Simulation summary

| compound | symmetry | system | theory | remark | result |
|---|---|---|---|---|---|
| Pd3CuO6 | R3 | neutral Cu vacancy, 40-atom cell, from the pure elements | BEEF-vdW | doubtful: it includes the strain energy of another functional's geometry | ΔE_f 1.1 eV |
| rhombohedral Ga5Al3As8 | R3m | - | PBEsol+D3 | - | calculated maximum gap around the Fermi energy 0.753 eV; calculated occupied-unoccupied gap 0.753 eV |